{"formula": "4H-silicon carbide", "case": "nitrogen–silicon complex (N_C–Si_C), 4H polytype, charge +1, on the C site with 4 Si at 1.89 Å and the C site with 4 Si at 1.88 to 1.90 Å, atom: N with 4 Si at 1.88 to 1.92 Å, part of the defect", "xc": "HSE06 ΔSCF on r²SCAN geometries", "remark": "such values missed their lab check", "core-level N 1s binding-energy shift (relative to N on C's site at charge +1) [eV]": -0.05}
{"formula": "Si3N4 on Si(111)", "case": "N atom (bonded to 1 H at 1.04 Å and 3 Si at 1.79 to 1.90 Å; 5.2 Å from the defect's centre; 1.6 Å into the amorphous Si3N4 from the interface) at an N vacancy (charge +1; 1.2 Å into the amorphous Si3N4 from the interface) in a stack", "xc": "r²SCAN ΔSCF on HSE06 geometries", "remark": "atoms' shifts narrowly missed their lab check; one small model of the interface; atoms move off their sites", "core-level N 1s binding-energy shift (relative to the same atom without the defect) [eV]": 1.96}
{"formula": "Si(100)-(2×1) slab with one OH at the same end of every dimer in a row and one H at the opposite end", "case": "N atom (bonded to 2 C and Ta; N-C 1.45 to 1.46 Å, N-Ta 1.98 Å) of intact adsorbed Ta(NMe2)5, θ = 0.85 nm⁻²", "xc": "r²SCAN ΔSCF on r²SCAN+rVV10 geometries", "remark": "not checked against measurements; the surface is metastable, as it has a lower form", "core-level N 1s binding-energy shift (relative to N bonded to 2 C and Ta in gaseous Ta(NMe2)5, a mean over 5 such atoms) [eV]": -0.22, "initial-state part of the N 1s shift (relative to N bonded to 2 C and Ta in gaseous Ta(NMe2)5, a mean over 5 such atoms) [eV]": 0.78, "final-state (screening) part of the N 1s shift (relative to N bonded to 2 C and Ta in gaseous Ta(NMe2)5, a mean over 5 such atoms) [eV]": -1.00}
{"formula": "hydroxylated monoclinic HfO2(-111), with 2.3 terminal OH and 2.3 bridging OH per nm²", "case": "N atom (bonded to 2 C and Mo, and to Hf of the surface; one of 2 alike) of intact adsorbed Mo(NtBu)2(NMe2)2, coverage 0.57 per nm²", "xc": "PBEsol ΔSCF on r²SCAN+rVV10 geometries", "remark": "not checked against measurements", "core-level N 1s binding-energy shift (relative to N bonded to 2 C and Mo in gaseous Mo(NtBu)2(NMe2)2) [eV]": -0.27}
{"formula": "α-gallium nitride", "case": "tin–zinc complex (Sn_Ga–Zn_Ga), charge 0, atom: N with 2 Ga at 1.93 Å, 1 Sn at 2.02 Å and 1 Zn at 2.04 Å, 2.0 Å from the defect", "xc": "r²SCAN ΔSCF", "remark": "such values missed their lab check", "core-level N 1s binding-energy shift (relative to the perfect crystal) [eV]": -0.07, "initial-state part of the N 1s shift (relative to the perfect crystal) [eV]": 0.00, "final-state (screening) part of the N 1s shift (relative to the perfect crystal) [eV]": -0.07}
{"formula": "bare C54-TiSi2(001)", "case": "N atom (bonded to C and Ta) of intact adsorbed Ta(NtBu)(NEt2)3, coverage 0.64 per nm²", "xc": "RPBE ΔSCF on r²SCAN+rVV10 geometries", "remark": "not checked against measurements; the thin slab distorts; the surface is metastable, as it has a lower form; partly dissociated, with a bond stretched by over 18%; at best metastable, as a reacted form is lower; a bond of the surface opens", "core-level N 1s binding-energy shift (relative to N bonded to C and Ta in gaseous Ta(NtBu)(NEt2)3, after adding the adsorbate-free surface's work function) [eV]": -0.93}
{"formula": "p(2×2) asymmetric-dimer phase of clean Si0.5Ge0.5(100)", "case": "N atom (in C2H6N; bonded to 2 C, and to Si of the surface) of reacted Sn(NMe2)4 (split into C6H18N3Sn (on Ge and Si) and C2H6N (on Si)), θ = 0.82 nm⁻²", "xc": "PBEsol ΔSCF on r²SCAN+rVV10 geometries", "remark": "not checked against measurements; one random arrangement of the alloy; other products may be lower", "core-level N 1s binding-energy shift (relative to N bonded to 2 C and Sn in gaseous Sn(NMe2)4) [eV]": -0.26}
{"formula": "gaseous borazine", "case": "N atom (bonded to H and 2 B; one of 3 alike), isolated molecule", "xc": "all-electron r²SCAN ΔSCF on r²SCAN+rVV10 geometries", "core-level N 1s binding-energy shift (relative to N bonded to 3 H in gaseous NH3) [eV]": -0.99}
{"formula": "uncovered (111) face of copper", "case": "N atom (bonded to 3 C, and to Cu of the surface) of intact adsorbed (3-dimethylaminopropyl)dimethylindium, θ = 1.14 nm⁻²", "xc": "PBEsol ΔSCF on r²SCAN+rVV10 geometries", "remark": "not checked against measurements; partly dissociated, with a bond stretched by over 18%; at best metastable, as a reacted form is lower", "core-level N 1s binding-energy shift (relative to N bonded to 3 C and In in gaseous InMe2(dmp), after adding the adsorbate-free surface's work function) [eV]": -1.07}
{"formula": "AlN(0001) with 0.75 ML OH and 0.25 ML H2O together capping every top Al atom", "case": "N atom (bonded to 2 C and Hf; accepting an H bond from O; one of 3 alike) of intact adsorbed Hf(NMe2)4, θ = 1.00 nm⁻²", "xc": "r²SCAN ΔSCF on r²SCAN+rVV10 geometries", "remark": "not checked against measurements; the slab has an unscreened polarization field; the surface is metastable, as it has a lower form; at best metastable, as a reacted form is lower", "core-level N 1s binding-energy shift (relative to N bonded to 2 C and Hf in gaseous Hf(NMe2)4) [eV]": -0.38, "initial-state part of the N 1s shift (relative to N bonded to 2 C and Hf in gaseous Hf(NMe2)4) [eV]": 0.52, "final-state (screening) part of the N 1s shift (relative to N bonded to 2 C and Hf in gaseous Hf(NMe2)4) [eV]": -0.90}
{"formula": "dried amorphous SiO2, with strained, exposed Si and 1.4 free OH per nm²", "case": "N atom (bonded to 2 C and Si, and to Si of the surface) of intact adsorbed SiH2(NEt2)2, coverage 0.69 per nm²", "xc": "PBEsol ΔSCF on r²SCAN+rVV10 geometries", "remark": "not checked against measurements; one small patch, and a learned potential made the glass; the surface is metastable, as it has a lower form; at best metastable, as a reacted form is lower", "core-level N 1s binding-energy shift (relative to N bonded to 2 C and Si in gaseous SiH2(NEt2)2) [eV]": 2.21}
{"formula": "SiO2/Si3N4", "case": "N atom (bonded to 2 Si at 1.62 to 1.65 Å with an angle of 135°; 3.4 Å from the defect's centre; 2.6 Å into the amorphous Si3N4 from the interface) at a Si dangling bond (backed by two N and one O) with As in place of the Si (charge -1; spin moment 1 μB; 0.1 Å into the amorphous Si3N4 from the interface) in a stack", "xc": "HSE06 ΔSCF", "remark": "atoms' shifts narrowly missed their lab check; one small model of the interface; the mean of any spin-split line", "core-level N 1s binding-energy shift (relative to the same atom without the defect) [eV]": -2.52}
{"formula": "bare anatase TiO2(101)", "case": "N atom (bonded to 2 H and N; donating 2 H bonds to O) of intact adsorbed N2H4, coverage 0.86 per nm²", "xc": "PBEsol ΔSCF on r²SCAN+rVV10 geometries", "remark": "not checked against measurements", "core-level N 1s binding-energy shift (relative to N bonded to 2 H and N in gaseous N2H4) [eV]": -0.97}
{"formula": "Al0.25Ga0.75N with SiO2 films on its polar faces", "case": "N atom (bonded to 1 Si at 1.78 Å, 1 Al at 1.99 Å and 2 Ga at 2.01 to 2.02 Å; bonded to the added Si; 1.3 Å into the Al0.25Ga0.75N from the interface at the metal face (0001) of Al0.25Ga0.75N) at a Ga dangling bond (backed by three N) with Si in place of the Ga (charge +1; spin moment 1 μB; 0.8 Å into the Al0.25Ga0.75N from the interface at the metal face (0001) of Al0.25Ga0.75N) in a stack", "xc": "r²SCAN ΔSCF on HSE06 geometries", "remark": "atoms' shifts narrowly missed their lab check; one small model of the interface; the mean of any spin-split line", "core-level N 1s binding-energy shift (relative to the mean line inside the Al0.25Ga0.75N without the defect) [eV]": 0.97}
{"formula": "ordered Hf0.5Zr0.5O2", "sg": "Pc, no. 7", "case": "nitrogen–silicon complex (N_O–Si_Hf), polar orthorhombic phase, Hf and Zr in alternate (001) planes, charge +3, on the O site with 2 Hf at 2.04 to 2.13 Å and 1 Zr at 2.17 Å, atom: N with 2 O at 1.46 to 1.47 Å and 1 Si at 1.81 Å, part of the defect", "xc": "r²SCAN ΔSCF", "remark": "such values missed their lab check", "core-level N 1s binding-energy shift (relative to N on O's site at charge -1) [eV]": 6.28, "initial-state part of the N 1s shift (relative to N on O's site at charge -1) [eV]": 5.56, "final-state (screening) part of the N 1s shift (relative to N on O's site at charge -1) [eV]": 0.72}
{"formula": "clean β-Si3N4(0001) surface", "case": "N atom (bonded to 2 C and Ti) of intact adsorbed Ti(NMe2)4, θ = 0.67 nm⁻²", "xc": "PBEsol ΔSCF on r²SCAN+rVV10 geometries", "remark": "not checked against measurements; the surface is metastable, as it has a lower form; at best metastable, as a reacted form is lower; less sure, as electrons probably drifted into a level that the hole pulls down", "core-level N 1s binding-energy shift (relative to N bonded to 2 C and Ti in gaseous Ti(NMe2)4) [eV]": 2.03}
{"formula": "Ir(111)-(2×2)-O (θ = 1/4, fcc sites)", "case": "N atom (in C4H11NSi; bonded to 2 C and Si, and to Ir of the surface) of reacted SiH3(NEt2) (split into C4H11NSi (on Ir and O), OH (with O from the slab, with no bond to the surface) and H (on Ir)), θ = 0.98 nm⁻²", "xc": "RPBE ΔSCF on r²SCAN+rVV10 geometries", "remark": "not checked against measurements; other products may be lower", "core-level N 1s binding-energy shift (relative to N bonded to 2 C and Si in gaseous SiH3(NEt2), after adding the adsorbate-free surface's work function) [eV]": 0.01}
{"formula": "hydroxylated monoclinic ZrO2(-111), with 4.5 bridging OH per nm²", "case": "N atom (bonded to 3 F, and to Zr of the surface) of intact adsorbed NF3, coverage 0.75 per nm²", "xc": "HSE06 ΔSCF on r²SCAN+rVV10 geometries", "remark": "not checked against measurements; at best metastable, as a reacted form is lower; less sure, as electrons probably drifted into a level that the hole pulls down; functionals disagree widely", "core-level N 1s binding-energy shift (relative to N bonded to 3 F in gaseous NF3) [eV]": -1.56}
{"formula": "commensurately strained Al0.25Ga0.75N on (0001) GaN", "case": "N atom (bonded to 3 Ga at 1.91 to 1.97 Å and 1 Al at 1.93 Å; 2.3 Å from the defect's centre; 1.6 Å into the Al0.25Ga0.75N from the interface at the N face (000-1) of GaN) at interstitial H (charge -1; 0.3 Å into the Al0.25Ga0.75N from the interface at the N face (000-1) of GaN) in a stack", "xc": "r²SCAN ΔSCF on HSE06 geometries", "remark": "atoms' shifts narrowly missed their lab check; one small model of the interface; the alloy is an ordered stand-in", "core-level N 1s binding-energy shift (relative to the same atom without the defect) [eV]": -0.77}
{"formula": "uncovered (0001) face of ruthenium", "case": "N atom (in C2H6N; bonded to 2 C, and to 2 Ru of the surface) of the adsorbed product of the step SiMe3(NMe2) → SiMe3* + NMe2*, θ = 0.99 nm⁻²", "xc": "r²SCAN ΔSCF on r²SCAN+rVV10 geometries", "remark": "not checked against measurements; the product may have lower forms", "core-level N 1s binding-energy shift (relative to N bonded to 2 C and Si in gaseous SiMe3(NMe2), after adding the adsorbate-free surface's work function) [eV]": -0.25}
{"formula": "amorphous HfO2 between TaN(001) electrodes with 4.8 more O per nm²", "case": "N atom (bonded to 5 Ta at 2.11 to 2.28 Å; 2.5 Å from the defect's centre; in the electrode's outer plane) at interstitial O (1.9 Å into the amorphous HfO2 from the electrode's outer plane) in a stack", "xc": "r²SCAN ΔSCF", "remark": "atoms' shifts narrowly missed their lab check; one small model of the interface; the stack has a lower, rebuilt form; includes a wider rearrangement of the stack", "core-level N 1s binding-energy shift (relative to the same atom without the defect) [eV]": -0.35}
{"formula": "clean (110) surface of GaAs", "case": "N atom (bonded to 2 C and Sn, and to Ga of the surface) of intact adsorbed Sn(NMe2)4, θ = 0.74 nm⁻²", "xc": "HSE06 ΔSCF on r²SCAN+rVV10 geometries", "remark": "not checked against measurements; partly dissociated, with a bond stretched by over 18%", "core-level N 1s binding-energy shift (relative to N bonded to 2 C and Sn in gaseous Sn(NMe2)4) [eV]": 0.34}
{"formula": "OH-terminated amorphous InGaZnO4 (6.9 OH nm⁻²)", "case": "N atom (bonded to 2 C and Si) of intact adsorbed SiH2(NEt2)2, θ = 0.43 nm⁻²", "xc": "PBEsol ΔSCF on r²SCAN+rVV10 geometries", "remark": "not checked against measurements; one small patch, and a learned potential made the glass; the surface is metastable, as it has a lower form; at best metastable, as a reacted form is lower; a bond of the surface opens", "core-level N 1s binding-energy shift (relative to N bonded to 2 C and Si in gaseous SiH2(NEt2)2) [eV]": -1.04}
{"formula": "HfO2/GaN(0001)", "case": "N atom (bonded to 3 Ga at 1.90 to 1.92 Å and 1 Hf at 2.61 Å; 0.0 Å from the defect's centre; 0.9 Å into the GaN from the interface at the N face (000-1) of GaN) at an N dangling bond (backed by three Ga) (charge -1; 0.9 Å into the GaN from the interface at the N face (000-1) of GaN) in a stack", "xc": "r²SCAN ΔSCF on HSE06 geometries", "remark": "atoms' shifts narrowly missed their lab check; one small model of the interface", "core-level N 1s binding-energy shift (relative to the mean line inside the GaN without the defect) [eV]": -1.06}